Simulation summary

| Compound | System | Method | Remark | Activation energy from the adsorbed state [eV] | TS energy relative to isolated reactants [eV] | Activation barrier for the reverse reaction, starting from the adsorbed products [eV] | Effective activation barrier E_eff (maximum height of any state above any preceding state, desorption included) [eV] |
|---|---|---|---|---|---|---|---|
| SiO₂(101) (α-cristobalite, 4.9 single silanols/nm²) | reaction O-Si(SiCl3)Cl2* + H2O2 → O-Si(SiCl3)Cl(OOH)* + HCl (co-reactant's ligand exchange; following O-H* + Si2Cl6 → O-Si(SiCl3)Cl2* + HCl; the grafted Si is bonded to one O of the surface; SiCl3 = trichlorosilyl), 1.63 nm² cell | HSE06-D3(BJ)//r2SCAN+rVV10 | r2SCAN+rVV10 missed its lab check on barriers | 0.91 | 0.31 | 0.67 | 0.91 |